HSE06 on r²SCAN geometries predicts that an O atom (bonded to 1 Ga and 2 Zn; 3.45 Å from the defect) at an O vacancy (charge +2; the missing O was bonded to 2 Ga and 1 Zn; nearest metals Zn at 2.6 Å, Zn at 3.0 Å, Ga at 3.1 Å, Ga at 3.2 Å and Ga at 3.6 Å) in non-crystalline Ga-Zn oxide of metal composition Ga:Zn = 2:1 (remark: such values missed their lab check; a learned potential made the glass) has a ¹⁷O quadrupolar coupling constant C_Q of 5.11 MHz. r2SCAN meta-GGA predicts that an O atom (bonded to 2 Ga and 1 Zn; 2.88 Å from the defect) at an O vacancy holding one H (charge +1; as H on metal; the missing O was bonded to 1 Ga and 3 Zn; nearest metals Zn at 1.6 Å, Ga at 2.3 Å, Zn at 2.5 Å, Ga at 3.0 Å and Zn at 3.2 Å) in amorphous In-Ga-Zn oxide (In:Ga:Zn = 1:3:6) (remark: such values missed their lab check; a learned potential made the glass) has a ¹⁷O quadrupolar coupling constant C_Q of 3.32 MHz and a η$_{Q}$ of 0.75. r2SCAN meta-GGA predicts that an O atom (bonded to 3 In and 1 Zn at 2.09 to 2.23 Å) in amorphous phase of In-Ga-Zn-O with 3:2:1 cation stoichiometry (pristine, quenched model 5) (remark: such values missed their lab check; a learned potential made the glass) has a ¹⁷O quadrupolar coupling constant C_Q of 1.98 MHz and a η$_{Q}$ of 0.43. r2SCAN meta-GGA predicts that an O atom (bonded to 4 In; 3.85 Å from the defect) at interstitial H (charge +1; as a hydroxyl; nearest metals In at 2.6 Å, In at 2.6 Å, Zn at 2.7 Å, In at 2.8 Å and In at 3.3 Å) in amorphous phase of In-Ga-Zn-O with 10:1:1 cation stoichiometry (remark: such values missed their lab check; a learned potential made the glass) has a ¹⁷O quadrupolar coupling constant C_Q of -2.41 MHz and a η$_{Q}$ of 0.14. LAK on r²SCAN geometries predicts that an O atom (bonded to 2 In and 1 Ga; 3.87 Å from the defect) at an O vacancy holding one H (charge -1; as H on metal; the missing O was bonded to 4 In; nearest metals In at 2.2 Å, In at 2.3 Å, In at 2.5 Å, In at 2.6 Å and Ga at 3.5 Å) in amorphous phase of In-Ga-Zn-O with 3:1:1 cation stoichiometry (remark: such values missed their lab check; a learned potential made the glass; it may ionize in a larger cell; metals trap two of the electrons, and in HSE06 such forms are almost never as stable as charge +1) has a ¹⁷O quadrupolar coupling constant C_Q of -3.23 MHz. HSE06 on r²SCAN geometries gives an O atom (bonded to 3 Ga; 3.17 Å from the defect) at interstitial H (charge -1; as H on metal; nearest metals Ga at 1.5 Å, Zn at 2.2 Å, Ga at 2.7 Å, Ga at 3.0 Å and Ga at 3.3 Å) in amorphous Ga-Zn oxide (Ga:Zn = 5:1) (remark: such values missed their lab check; a learned potential made the glass; usually not the lowest form at this charge; includes a lasting rearrangement of the glass) a ¹⁷O quadrupolar coupling constant C_Q of 4.30 MHz. HSE06 on r²SCAN geometries gives an O atom (bonded to 1 In and 3 Ga at 1.93 to 2.26 Å) in non-crystalline In-Ga oxide of metal composition In:Ga = 1:5 (pristine, quenched model 4) (remark: such values missed their lab check; a learned potential made the glass) a ¹⁷O quadrupolar coupling constant C_Q of -1.52 MHz. LAK on r²SCAN geometries gives an O atom (bonded to 1 In and 3 Zn; 3.21 Å from the defect) at an O vacancy holding one H (charge +1; as H on metal; the missing O was bonded to 3 In and 1 Zn; nearest metals In at 2.1 Å, In at 2.2 Å, In at 2.6 Å, Zn at 3.3 Å and In at 3.4 Å) in non-crystalline In-Zn oxide of metal composition In:Zn = 5:1 (remark: such values missed their lab check; a learned potential made the glass) a ¹⁷O quadrupolar coupling constant C_Q of 2.83 MHz. HSE06 on r²SCAN geometries gives an O atom (bonded to 2 Ga and 1 Zn; 1.63 Å from the defect) at an O vacancy holding two H (charge +2; as one H on metal and a hydroxyl; the missing O was bonded to 1 Ga and 3 Zn; nearest metals Zn at 1.9 Å, Zn at 2.0 Å, Zn at 2.3 Å, Ga at 3.1 Å and Zn at 3.4 Å) in amorphous phase of In-Ga-Zn-O with 2:1:3 cation stoichiometry (remark: such values missed their lab check; a learned potential made the glass) a ¹⁷O quadrupolar coupling constant C_Q of 3.93 MHz. LAK on r²SCAN geometries gives an O atom (bonded to 1 In and 2 Ga; 2.86 Å from the defect) at interstitial H (charge -1; as H on metal; nearest metals Ga at 1.6 Å, Zn at 2.6 Å, Ga at 2.8 Å, Zn at 2.9 Å and In at 3.0 Å) in amorphous phase of In-Ga-Zn-O with 1:2:1 cation stoichiometry (remark: such values missed their lab check; a learned potential made the glass; usually not the lowest form at this charge; includes a lasting rearrangement of the glass) a ¹⁷O quadrupolar coupling constant C_Q of 5.17 MHz. HSE06 on r²SCAN geometries predicts that an O atom (bonded to 2 In and 1 Ga; to 2 In, 1 Ga and 1 Zn without the defect; 3.87 Å from the defect) at interstitial H (charge +1; as a hydroxyl; nearest metals Zn at 2.6 Å, In at 2.6 Å, In at 2.7 Å, Zn at 2.9 Å and Ga at 3.2 Å) in amorphous InGaZnO4 (cooled at 270 K/ps) (remark: such values missed their lab check; a learned potential made the glass; includes a lasting rearrangement of the glass) has a ¹⁷O quadrupolar coupling constant C_Q of 4.37 MHz. LAK on r²SCAN geometries predicts that an O atom (neighbours Ga at 1.82 Å (which has 4 O), Ga at 1.84 Å (4 O), In at 2.24 Å (6 O); 1.98 Å from the defect) at an O vacancy (charge +2; the missing O was bonded to 1 In and 2 Ga; nearest metals Ga at 2.2 Å, Ga at 2.3 Å, In at 2.5 Å, Ga at 2.8 Å and Ga at 3.6 Å) in non-crystalline In-Ga oxide of metal composition In:Ga = 1:1 (remark: such values missed their lab check; a learned potential made the glass; the sign means little, as η is near 1) has a ¹⁷O quadrupolar coupling constant C_Q of 4.51 MHz and a η$_{Q}$ of 0.95. HSE06 on r²SCAN geometries predicts that an O atom (bonded to 4 In at 2.14 to 2.29 Å) (the higher in coupling of 2 such) in amorphous In$_{2}$O$_{3}$ (pristine, quenched model 5) (remark: such values missed their lab check; a learned potential made the glass) has a ¹⁷O quadrupolar coupling constant C_Q of 2.21 MHz. HSE06 on r²SCAN geometries gives an O atom (bonded to 3 Ga; 2.90 Å from the defect) at an O vacancy (charge +2; the missing O was bonded to 1 Ga and 2 Zn; nearest metals Zn at 2.5 Å, Zn at 2.5 Å, Ga at 2.8 Å, Ga at 3.1 Å and Ga at 3.4 Å) in non-crystalline Ga-Zn oxide of metal composition Ga:Zn = 1:1 (remark: such values missed their lab check; a learned potential made the glass; includes a lasting rearrangement of the glass) a ¹⁷O quadrupolar coupling constant C_Q of 5.29 MHz. LAK on r²SCAN geometries predicts that an O atom (bonded to 1 In and 2 Zn; to 2 In and 2 Zn without the defect; 1.67 Å from the defect) at interstitial H (charge +1; as a hydroxyl; nearest metals In at 2.5 Å, Ga at 2.5 Å, Zn at 2.9 Å, In at 2.9 Å and In at 3.1 Å) in amorphous phase of In-Ga-Zn-O with 5:1:3 cation stoichiometry (remark: such values missed their lab check; a learned potential made the glass; includes a lasting rearrangement of the glass; the sign means little, as η is near 1) has a ¹⁷O quadrupolar coupling constant C_Q of 2.34 MHz. LAK on r²SCAN geometries predicts that an O atom (bonded to 3 Ga; 3.08 Å from the defect) at an O vacancy (charge 0; the missing O was bonded to 3 In and 1 Ga; nearest metals In at 1.7 Å, In at 2.0 Å, Ga at 2.4 Å, In at 2.7 Å and In at 3.6 Å) in amorphous In-Ga oxide (In:Ga = 3:1) (remark: such values missed their lab check; a learned potential made the glass) has a ¹⁷O quadrupolar coupling constant C_Q of 4.60 MHz.